Calculations on Cs2Cu2TiSe4 [P42/mcm] with Boltzmann transport at a constant relaxation time (r2SCAN's bands fitted to HSE06's, with spin-orbit coupling) yield a peak thermoelectric power factor (PF) for electrons at 600 K with a constant relaxation time of 10 fs of 8.5 μW/(cm K²), a doping-optimised n-type power factor along the most favourable axis at 600 K for a 10 fs scattering time of 11.7 μW/(cm K²), a power factor S²σ at optimal hole doping at 600 K for a relaxation time of 10 fs of 23.8 μW/(cm K²), a p-type PF_max (best axis, 600 K, τ = 10 fs) of 27.0 μW/(cm K²), an inertial (conductivity) effective mass at 10²¹ electrons/cm³ and 600 K of 1.98 m_0 and a CRTA Seebeck coefficient α at an n-type doping level of 10²¹ cm⁻³ and 600 K of -52.7 μV K⁻¹.